Calculated properties

| Compound | Symmetry | Case | Theory | Remark | Result |
|---|---|---|---|---|---|
| Ag$_3$SnTe$_4$ | I$\bar{4}$2m | - | r2SCAN | - | volumetric mass density 6.04 g/cm3; energy above the convex hull of competing phases 9 meV per atom; E$_{coh}$ per atom 2.75 eV atom⁻¹; N(E$_F$) 0.55 per eV per atom |
| InSbSe3 | Cmc21 | scheme: MBD-FI, parts: layers | HSE06+MBD-FI | - | HSE06+MBD-FI exfoliation energy 12.0 meV Å⁻² |
| ScHf6N8 | Fm-3m | - | revTPSS | - | magnetization M 0.00 μ_B/atom |
| Bi2Zr4O11 | C2/c | - | HSE06 | - | HSE06 minimum same-k energy spacing from the lowest conduction band to the next near the conduction band minimum (up to 5 eV) 0.06 eV |
| CsZnP | P6$_3$/mmc | neutral $\mathrm{V_{Zn}}$ center, zinc chemical potential at its upper limit | r2SCAN | - | ΔE$_f$ 2.69 eV |
| Mg$_2$ZrTl | P4/mmm | - | r2SCAN | the magnetic order is undecided | maximum atomic magnetic moment μ$_{max}$ 0.36 μB; μ_0M_s 0.00 T; absolute DOS spin polarization at E$_F$ 0.00 %; E(lowest non-FM order) − E(FM) -2 meV per magnetic atom |
| (102)-oriented LaNiCuSn$_2$ surface | P4/nmm | treated as non-magnetic | r2SCAN | perhaps lowered by a distortion | surface energy γ 1.09 J/m2 |
| K2CrO3 | Cmc21 | - | r2SCAN | - | E$_f$ -2.02 eV atom⁻¹ |